According to BLYP, Ti2BiAlO6 (P4/mmm) (pressure: 7.5 GPa) has a mean density of states in a window of roughly ±0.2 eV centred on EF of 0.094 states/eV per atom. According to r²SCAN, Fe2Co2Pd (R3m) has a density ρ of 9.033 g/cm^3, a mean nearest-neighbour distance of 2.506 angstrom, an a-axis lattice constant of 2.641 angstrom, a c of 30.66 angstrom and a ⟨dNN⟩ (Pd site, 12-fold coordination) of 2.649 angstrom.